DFT results

| formula | symmetry | case | method | remark | substitution energy [eV] |
|---|---|---|---|---|---|
| tetragonal TiPbO3 | No. 99 | iridium substitutional on lead (Ir_Pb), substitution level 1/8 | r2SCAN | doubtful: the run may have ended in a false, metastable or unconverged electronic or spin state | 3.98 |
| rhombohedral Cu9HfMg2 | No. 166 | platinum substitutional on copper (Pt_Cu) (site 1 of 3), substitution level 1/36 | BEEF-vdW | doubtful: it includes the strain energy of another functional's geometry | -1.03 |
| orthorhombic W2SSe3 | No. 25 | antimony substitutional on selenium (Sb_Se) (site 1 of 3), substitution level 1/12 | LDA | doubtful: it includes the strain energy of another functional's geometry | 2.20 |
| Ga7BAs4Sb4 | Amm2 | Se substituting for As (site 1 of 3), 1 in 8 | OFR2 | doubtful: it includes the strain energy of another functional's geometry | 0.34 |